Simulation summary

tantalum diantimonide in No. 2 by DFT (PBEsol) => volume 22.1 Å³ per atom
Mn₂Fe₄Al₃Sn₃ in No. 44 by MACE-MPA-0 (machine-learned potential) => shear modulus (Hill average) 44.77 GPa, Young's modulus (Hill average) 116.1 GPa, highest zone-centre vibration of the computed cell 273.4 cm⁻¹, energy of mixing from MnFe2Sn3 and MnFe2Al3 in the Cmmm structure 33.92 meV/atom, Poisson's ratio (Hill average) 0.296, longitudinal speed of sound in a polycrystal 4.945 km/s
Sr3ZrAl2O9 in P-3m1 by MS-B86bl => formation energy -2.73 eV per atom
TiCrN₂ in No. 123 by HSE06 hybrid DFT => density of states within about 0.4 eV of the Fermi level 0.221 states/eV per atom, spin polarisation near the Fermi level -28.20 %, largest spin moment on one atom 2.356 μB
LaBiO₂S in No. 156 by PET-OMAD-S (machine-learned potential) => volume 18.8 Å³ per atom
TiRuIrGa in No. 216 by TM (remark: doubtful: the gap is so narrow that the bands may be crossed or inverted) => calculated smallest direct gap 0.104 eV
CrMoIr₈ in No. 83 by r2SCAN meta-GGA (remark: without LO-TO splitting) => highest zone-center phonon frequency 244 cm⁻¹
Y₆AlSn in No. 123 by r2SCAN meta-GGA => density 5.077 g/cm³, mean distance to the nearest neighbour 3.378 Å, lattice constant a 4.805 Å, lattice constant c 9.620 Å, mean distance from the Y site to its 12 nearest neighbours 3.399 Å
ZnY₂ScN in No. 123 by DFT (PBEsol) => resistivity times mean free path, ρλ (in the basal plane) 16.98 10⁻¹⁶ Ω m², resistivity times mean free path, ρλ (along c) 16.65 10⁻¹⁶ Ω m², Poisson's ratio (Hill average) 0.224, longitudinal speed of sound in a polycrystal 5.911 km/s, transverse speed of sound in a polycrystal 3.525 km/s, elastic Debye temperature 431.7 K
ordered Hf₂Te₀.₂₅Se₀.₂₅S₀.₅ in No. 44 by SevenNet-l3i5 (machine-learned potential) => volume 21.0 Å³ per atom
HfSn₂GeO₈ in No. 47 by r2SCAN meta-GGA => hole mass (harmonic mean over directions) 1.807 m_e
NbPt₃ in No. 221, +1% equibiaxial strain in (001) by DFT (PBEsol) (remark: without LO-TO splitting) => highest zone-center phonon frequency 168 cm⁻¹